DFT results

## fragmentation of surface-bound CoH(PF3)4 into surface-bound CoH(PF3)3 and PF3 on CoSi(100) with Co/Si termination and a pre-existing Si adlayer of 15.4 atoms nm⁻², surface cell area 1.56 nm²
RPBE//rev-vdW-DF2 results
remark: the layer is metastable; a lower path, on which other bonds change too, may exist
reverse activation barrier from the separately adsorbed products: 1.65 eV
energy of the transition state relative to the gas-phase reactant: 1.93 eV